Simulation summary

Compound  Space group  Theory  Remark  Result
Ag2GeHgS4  I-4  optB88-vdW  doubtful: the gap is so narrow that the bands may be inverted  harmonic mean of the directional hole effective masses 0.147 m_0
BrCl2Rb  R-3m  r2SCAN  -  harmonic mean of the directional hole effective masses 1.984 m_0; VRH shear modulus G 6.45 GPa; VRH-averaged elastic modulus E 16.78 GPa; elastic tensor component C11 23.25 GPa; elastic tensor component C12 11.26 GPa
Ag2MgS4Ti  I-4  OFR2  -  harmonic mean of the directional hole effective masses 1.102 m_0
Ba3O4S5Sc2Zr  P1  PBEsol  -  harmonic mean of the directional hole effective masses 0.823 m_0; VRH shear modulus G 35.72 GPa; VRH-averaged elastic modulus E 89.22 GPa; highest phonon frequency at q = 0 for the cell used in the calculation 671.2 cm^-1; VRH Poisson's ratio 0.249; speed of sound (longitudinal, polycrystalline) 4.864 km/s
KAgSnCl6  P312  PBEsol  doubtful  harmonic mean of the directional hole effective masses 3.087 m_0
ordered KCaI0.5Br2.5  P1  r2SCAN+rVV10  doubtful  harmonic mean of the directional hole effective masses 2.871 m_0
In2Al2GaSb4As  Imm2  r2SCAN+D3(BJ)-ATM+SOC  -  harmonic mean of the directional hole effective masses 0.078 m_0
Ca2LaFeO6  Fm-3m  PBEsol  not the ground state; doubtful  harmonic mean of the directional hole effective masses 1.884 m_0